DFT results

Calculations on Lu₂Ni₂Pb intermetallic (Cmmm, No. 65) with r²SCAN+rVV10 yield a maximum plasma frequency over all directions of 5.81 eV and a ħω_p,max − ħω_p,min of 2.93 eV.
With r²SCAN+rVV10, we obtain for Li3Pt2BC (P-6m2) a maximum plasma frequency over all directions of 7.31 eV and a ħω_p,max − ħω_p,min of 6.11 eV.
With r²SCAN+rVV10, we obtain for the potassium copper phosphide KCu₄P₂ (Cmmm, No. 65) a maximum plasma frequency over all directions of 5.49 eV and a ħω_p,max − ħω_p,min of 2.11 eV.
Calculations on the calcium tin germanide Ca₃Sn₂Ge₃ (Cmcm, No. 63) with r²SCAN+rVV10 yield a maximum plasma frequency over all directions of 5.43 eV and a ħω_p,max − ħω_p,min of 3.99 eV.
Calculations on PdIn2 (I4/mcm) with r²SCAN+rVV10 yield a maximum plasma frequency over all directions of 7.05 eV and a ħω_p,max − ħω_p,min of 1.19 eV.
With r²SCAN+rVV10, we obtain for La₃Si₃F₂ (Cmcm, No. 63) a maximum plasma frequency over all directions of 2.69 eV and an intermediate-to-minimum plasma frequency ratio of 3.9.
With r²SCAN+rVV10, we obtain for MoPo2Se2 (P-6m2) a maximum plasma frequency over all directions of 7.86 eV and a mean in-plane plasma energy ħω_p of 7.86 eV.
Calculations on Hf₆AlPb₂ intermetallic (P6̄2m, No. 189) with r²SCAN+rVV10 yield a maximum plasma frequency over all directions of 4.01 eV and a ħω_p,max − ħω_p,min of 2.04 eV.
Calculations on BaIr (P63/mmc) with r²SCAN+rVV10 yield a maximum plasma frequency over all directions of 8.26 eV and a ħω_p,max − ħω_p,min of 6.41 eV.
Calculations on the tantalum sulfide TaS₂ (C2/m, No. 12) with r²SCAN+rVV10 yield a maximum plasma frequency over all directions of 3.22 eV and a ħω_p,max − ħω_p,min of 2.38 eV.
Calculations on the strontium copper phosphide Sr₂Cu₆P₅ (I4/mmm, No. 139) with r²SCAN+rVV10 yield a maximum plasma frequency over all directions of 3.33 eV and a ħω_p,max − ħω_p,min of 0.70 eV.
Calculations on Fe₃Rh₂Sn intermetallic (P3̄m1, No. 164) with r²SCAN+rVV10 yield a maximum plasma frequency over all directions of 5.21 eV and a squared plasma energy (ħω_p)² of the majority spin channel less that of the minority channel of 20.8 eV².
With r²SCAN+rVV10, we obtain for LaCu₅PO (P4/nmm, No. 129) a maximum plasma frequency over all directions of 4.50 eV and a ħω_p,max − ħω_p,min of 3.59 eV.
Calculations on the yttrium ruthenium silicide Y₂RuSi₃ (P6/mmm, No. 191) with r²SCAN+rVV10 yield a maximum plasma frequency over all directions of 3.74 eV and a ħω_p,max − ħω_p,min of 1.23 eV.
With r²SCAN+rVV10, we obtain for the lanthanum hydride LaH₄ (I4/mmm, No. 139) a maximum plasma frequency over all directions of 6.68 eV and a ħω_p,max − ħω_p,min of 2.95 eV.
With r²SCAN+rVV10, we obtain for the strontium nickel palladium arsenide SrNiPdAs₂ (I4/mmm, No. 139) a maximum plasma frequency over all directions of 4.30 eV and a ħω_p,max − ħω_p,min of 2.33 eV.